Simulation summary

NaClF₆ in R3̄m, No. 166 | hybrid DFT (HSE06) | calculated smallest direct gap: 4.470 eV
half-Heusler TiPtGe in F4̄3m, No. 216, +1.2% shear strain between [001] and [110] | WC | calculated band gap: 0.84 eV
TaHg₃ in P6̄m2, No. 187, on the lattice of TaAu3 | DFT (PBEsol) | bulk modulus: 240 GPa
CaAuAs in P6̄2m, No. 189 | PET-OMAD-S (machine-learned potential) | formation energy: -0.84 eV per atom
Pb₂HfS₄ in Pbam, No. 55 | DFT (PBEsol) | calculated band gap: 1.00 eV
InAl4N2P3 in R3m, +1% biaxial strain in the (0001) plane | B1WC | calculated band gap: 0.73 eV
CoPt₆Sn in P4/mmm, No. 123, -1% biaxial strain in the (001) plane | DFT (PBEsol) | magnetic moment: 0.43 μB per atom
Co₁₃Sn₃ in Pm3̄m, No. 221 | DFT (PBEsol) | magnetic moment: 1.14 μB per atom
Ti₃Co₁₃ in P6̄m2, No. 187, at 16 GPa | DFT (r2SCAN) (remark: doubtful) | change in volume: -6.623 %
Pd₂Au₃AgIn₃ in P6̄2m, No. 189, at 5 GPa | revTPSS | density of states within about 0.2 eV of the Fermi level: 0.311 states/eV per atom
Mn₅Ga₂Ge in I4̄m2, No. 119 | hybrid DFT (HSE06) (remark: not the ground state) | calculated band gap: 0.00 eV
Ge4Sn2STe5 in P3m1 | DFT (PBEsol) | density: 6.244 g/cm³ | mean distance to the nearest neighbour: 2.860 Å | lattice constant a: 4.189 Å | lattice constant c: 20.96 Å | mean distance from the Ge site to its 6 nearest neighbours: 2.951 Å